## Lu2Sn2O7 (lutetium stannate) (Fd-3m)
DFT-PBEsol results
E_f: -2.61 eV atom⁻¹

## Nb4N5 (I4/m)
DFT-r2SCAN results
remark: without LO-TO splitting
highest phonon wavenumber at q = 0 (without LO–TO splitting): 654 cm^-1

## Cd3Ca2Se4Te (Cm), +1.5% [100] uniaxial strain
DFT-HSE06 results
calculated lowest direct band-gap energy E_dir: 1.980 eV
strain energy: 1.275 meV/atom
uniaxial stress (tension positive): 1.052 GPa

## BaSrBi2O2Se3 (Cm)
vdW-DF3-opt1 results
remark: doubtful
CBM effective mass: 0.31 m₀

## Cu2PtMg3 (P4/mmm)
HISS results
DOS near EF (about ±0.2 eV): 0.265 states/eV per atom

## AuRhIr2Ba2B4 (C222)
r2SCAN+rVV10 results
calculated E_gap: 0.00 eV

## BaSi2 (barium silicide) (P6/mmm)
M06-SX results
DOS near EF (about ±0.2 eV): 0.416 states/eV per atom
average Fermi velocity: 9.066 10⁵ m/s

## Nb2ScLaO8 (I-4)
DFT-r2SCAN results
hole eff. mass (directional harmonic avg.): 1.729 m₀